First-principles data

r2SCAN+rVV10 gives C12H10O16Tb2 (space group #2) an elastic constant (C45) of 6.8 GPa, an elastic constant (C46) of 2.0 GPa and an elastic constant (C56) of 6.8 GPa. r2SCAN predicts that bloedite (Na2Mg(SO4)2·4H2O) has an elastic constant (C46) of -3.3 GPa. r2SCAN+rVV10 predicts that Bi3 La6 Sb1 Se2 (space group #12) has an elastic constant (C46) of 20.8 GPa. r2SCAN predicts that Mo1 Ta2 V3 (space group #166) has an elastic constant (C11) of 333 GPa, an elastic constant (C12) of 160 GPa, an elastic constant (C13) of 168 GPa, an elastic constant (C33) of 354 GPa, an elastic constant (C44) of 89.8 GPa and an elastic constant (C14) of 5.2 GPa. r2SCAN gives Ga2O(PO4) (space group P-1) an elastic constant (C11) of 247 GPa, an elastic constant (C12) of 73.8 GPa, an elastic constant (C13) of 90.6 GPa, an elastic constant (C22) of 200 GPa, an elastic constant (C23) of 60.0 GPa and an elastic constant (C33) of 251 GPa. r2SCAN gives Mo5 Ti4 V2 (space group #2) an elastic constant (C44) of 50.6 GPa, an elastic constant (C55) of 65.0 GPa, an elastic constant (C66) of 67.0 GPa, an elastic constant (C14) of 3.8 GPa, an elastic constant (C15) of -1.6 GPa and an elastic constant (C16) of 5.3 GPa. r2SCAN+rVV10 gives C13H9CoN5O5 (space group #15) an elastic constant (C11) of 130 GPa, an elastic constant (C12) of 24.1 GPa, an elastic constant (C13) of 26.3 GPa, an elastic constant (C22) of 77.0 GPa, an elastic constant (C23) of 22.1 GPa and an elastic constant (C33) of 35.5 GPa. r2SCAN gives Ti4GeAs7 (space group Pm) an elastic constant (C46) of -4.7 GPa. r2SCAN gives LaSe2F (space group P-1) an elastic constant (C11) of 101 GPa, an elastic constant (C12) of 27.2 GPa, an elastic constant (C13) of 33.3 GPa, an elastic constant (C22) of 83.2 GPa, an elastic constant (C23) of 10.5 GPa and an elastic constant (C33) of 127 GPa. r2SCAN predicts that F7 Hf1 La1 (space group #4) has an elastic constant (C11) of 77.1 GPa, an elastic constant (C12) of 47.0 GPa, an elastic constant (C13) of 25.8 GPa, an elastic constant (C22) of 50.6 GPa, an elastic constant (C23) of 15.9 GPa and an elastic constant (C33) of 112 GPa. r2SCAN+U gives F5 Mn4 O3 (space group #44) an elastic constant (C11) of 227 GPa, an elastic constant (C12) of 79.1 GPa, an elastic constant (C13) of 119 GPa, an elastic constant (C22) of 166 GPa, an elastic constant (C23) of 30.7 GPa and an elastic constant (C33) of 336 GPa. r2SCAN+U predicts that Co4 Mg1 O28 P8 (space group #1) has an elastic constant (C44) of 44.7 GPa, an elastic constant (C55) of 34.1 GPa, an elastic constant (C66) of 27.5 GPa, an elastic constant (C14) of -0.6 GPa, an elastic constant (C15) of -6.7 GPa and an elastic constant (C16) of 13.3 GPa.